When interstitial Pd (Pd_i) diffusion in hafnium metal (Hf) [P63/mmc, #194] is calculated with PBEsol on r2SCAN geometries (remark: not checked against measurements; activation energies built on it missed their lab check), the migration barrier (within the (001) plane) is 0.03 eV and the migration barrier (in all three dimensions) is 0.09 eV.
When boundary diffusion of the substitutional-Cl/Ru-site-vacancy pair along the Σ3 (112) symmetric tilt boundary with [1-10] tilt axis in CsCl-type RuAl is calculated with RPBE (remark: not checked against measurements; a path might leave an antisite behind), the migration barrier (along [1-10]) is 2.79 eV, the migration barrier (along [11-1]) is 3.04 eV, the migration barrier in the easiest direction minus the bulk's is 0.64 eV and the migration barrier in the easiest direction minus the bulk's, plus the segregation energy is -0.86 eV.